Ba₃Lu₂MoO₉ (space group P3̄m1) was studied in r2SCAN, where its ⟨V_Bader⟩(Ba) equals 23.0 Å3, its ⟨V_Bader⟩(Lu) equals 11.4 Å3, its ⟨V_Bader⟩(Mo) equals 8.4 Å3 and its ⟨V_Bader⟩(O) equals 13.8 Å3. Within r2SCAN, ErNiAl (space group P6̄2m) is found to have a ⟨V_Bader⟩(Er) of 15.8 Å3, a ⟨V_Bader⟩(Ni) of 22.7 Å3 and a ⟨V_Bader⟩(Al) of 13.8 Å3. Sr₂GeSe₃ (space group C2/c) was studied in r2SCAN+rVV10, where its ⟨V_Bader⟩(Sr) equals 19.3 Å3, its ⟨V_Bader⟩(Ge) equals 21.0 Å3 and its ⟨V_Bader⟩(Se) equals 36.9 Å3. Within r2SCAN, Co₂Pd₄As₃ (space group Amm2) is found to have a ⟨V_Bader⟩(Co) of 10.9 Å3, a ⟨V_Bader⟩(Pd) of 15.3 Å3 and a ⟨V_Bader⟩(As) of 14.6 Å3. Y₅ZrIr₆ (space group Immm) was studied in r2SCAN, where its ⟨V_Bader⟩(Y) equals 13.6 Å3, its ⟨V_Bader⟩(Zr) equals 12.8 Å3 and its ⟨V_Bader⟩(Ir) equals 25.7 Å3. Mg₂ZrIn₄Sn (space group I4/mmm) was studied in r2SCAN, where its ⟨V_Bader⟩(Mg) equals 7.7 Å3, its ⟨V_Bader⟩(Zr) equals 21.9 Å3, its ⟨V_Bader⟩(In) equals 29.6 Å3 and its ⟨V_Bader⟩(Sn) equals 28.8 Å3. Within r2SCAN+U, CaVF₆ (space group C2/m) is found to have a ⟨V_Bader⟩(Ca) of 12.1 Å3, a ⟨V_Bader⟩(V) of 6.4 Å3 and a ⟨V_Bader⟩(F) of 16.5 Å3. Within r2SCAN, Hg3AsO4 (space group P21/c) is found to have a ⟨V_Bader⟩(Hg) of 24.2 Å3, a ⟨V_Bader⟩(As) of 7.9 Å3 and a ⟨V_Bader⟩(O) of 14.8 Å3.